Simulation summary

N on O's site near the interface of amorphous HfO2 on amorphous InGa3Zn2O8, 1.5 Å into the amorphous InGa3Zn2O8 from interface 1, at a site bonded to 2 Ga + 1 Hf by TASK (remark: one site in one model; shallow levels aren't counted; includes a wider rearrangement of the stack; a more oxidized form may be more stable; its depth differs with its charge) => stable charge with the Fermi level at the VBM of amorphous InGa3Zn2O8 5 e, stable charge with the Fermi level at the CBM of amorphous InGa3Zn2O8 -1 e
N on O's site near the interface of amorphous Al2O3 on amorphous InGa3Zn2O8, 6.3 Å into the amorphous InGa3Zn2O8 from interface 1 by TASK (remark: one site in one model; shallow levels aren't counted; includes a wider rearrangement of the stack; a more oxidized form may be more stable) => stable charge with the Fermi level at the VBM of amorphous InGa3Zn2O8 5 e, stable charge with the Fermi level at the CBM of amorphous InGa3Zn2O8 -1 e